Simulation summary

* pristine Co(0001), C atom (bonded to 3 H and C) of intact adsorbed EtOH, surface coverage 1.19 nm⁻²: r2SCAN ΔSCF on r2SCAN+rVV10 geometries (remark: not checked against measurements) initial-state part of the C 1s shift (relative to C bonded to 3 H and C in gaseous EtOH, after adding the adsorbate-free surface's work function) 1.44 eV